DFT results

Crystal; Space group; Case; experimental value; Theory; Remark; Result
MnFeCo6; P4/mmm; -; -; DFT (PBE); -; "near-Fermi-level density of states (DOS, window half-width ≈ 0.2 eV) 1.415 states/eV per atom; near-EF spin polarization -21.76 %; largest on-site spin moment 2.539 Bohr magnetons"
ordered In0.5Ga0.25Al0.25P; P-4m2; -; -; SevenNet-l3i5 (machine-learned potential); -; enthalpy of formation -0.4 eV atom⁻¹
lithium thioindate; P3m1; -; -; DFT (PBE); doubtful; cell length c 19.72 Å
LiCu5; P6/mmm; -; -; PET-OMAD-S (machine-learned potential); -; V/N 13 Å³ per atom
TiMg; Pm-3m; -; -; EAM (force field); without LO-TO splitting; highest Γ-point phonon frequency 319 1/cm
rutile nickel fluoride; P42/mnm; -; -; PW91; -; magnetization M 0.0 Bohr magnetons per atom
Ni4AgCuSn2; Pm; -; -; DFT (PBEsol); -; enthalpy of formation -0.1 eV atom⁻¹
Sc2LaAlO6; R3; -; -; DFT (PBEsol); -; V/N 11 Å³ per atom
PbGe9; C2; -; -; PET-OMAD-S (machine-learned potential); -; enthalpy of formation 0.2 eV atom⁻¹
ordered Hf0.25Zr0.75O2; I-42m; -; -; DFT (PBE); doubtful: it includes the strain energy of another functional's geometry; enthalpy of formation -3.6 eV atom⁻¹
NdFeAuSi3; P-6m2; -; -; MACE-MPA-0 (machine-learned potential); -; enthalpy of formation -0.3 eV atom⁻¹
CaNa2ZrS4; Pc; lattice parameters set to CaCu2ZrS4 values; -; HSE06 hybrid DFT; -; computed direct gap Eg,dir 2.317 eV
Pb3Sn2TiO9; Pm; -; -; DFT (PBEsol); -; enthalpy of formation -1.8 eV atom⁻¹
V2TaMoP4; P-6m2; -1% biaxial strain in the (0001) plane; -; DFT (PBE); -; "cell parameter a 3.184 Å; cell length c 25.79 Å; density 7.372 g/cm³; ⟨dNN⟩ 2.420 Å; shortest Mo–neighbor distance in the first coordination shell 2.457 Å; maximum first-shell bond length around molybdenum 2.458 Å"
SnO2; -; sheet; -; GLLB-SC; -; computed band gap 5.4 eV
TaRuSi; Ima2; (001) biaxial strain, ε = +1%; -; DFT (PBEsol); -; "near-Fermi-level density of states (DOS, window half-width ≈ 0.4 eV) 0.686 states/eV per atom; strain energy 3.275 meV atom⁻¹; average in-plane stress (tensile positive) 3.778 GPa"
Cu2O; Pn-3m; +0.8% biaxial strain in the (001) plane; unstrained Cu2O (Pn-3m): band gap = 2.2 eV (0 K); GW (G₀W₀@PBE); -; computed direct gap Eg,dir 1.158 eV
Pt3Sn; Pm-3m; on the lattice of Ti3Sn; -; PET-MAD-S 1.6 (machine-learned potential); -; "polycrystalline longitudinal elastic wave velocity vl 3.361 km s⁻¹; polycrystalline transverse sound velocity 1.511 km s⁻¹; θD from elastic constants 193.7 K"
TaIrO4; P21/c; -; -; r2SCAN meta-GGA; -; computed band gap 0.5 eV
ordered In0.5Ga0.5Bi; P3m1; lattice parameters set to InGaSb2 values; -; DFT (PBE); -; "⟨dNN⟩ 2.748 Å; average Bi-site bond length (4 nearest neighbors) 2.787 Å"
MoS2; -; sheet, +3% uniaxial strain along a shortest lattice vector, other dimensions held; -; r2SCAN meta-GGA; -; conduction-band effective mass 0.40 m_0
Ga2Ge4O11; P-1; lattice parameters set to In2Ge4O11 values; -; DFT-LDA; -; directional harmonic mean hole mass ⟨1/mh*⟩⁻¹ 3.457 m_0
Hf3SiO8; Immm; -; -; PET-OMat-S (machine-learned potential); -; V/N 11 Å³ per atom
Ni2Cu3; C2/m; -2% uniaxial strain along [100]; -; r2SCAN meta-GGA; -; "cell parameter a 8.123 Å; lattice constant b 2.497 Å; cell length c 6.114 Å; density 9.386 g/cm³; ⟨dNN⟩ 2.438 Å; shortest Ni–neighbor distance in the first coordination shell 2.442 Å"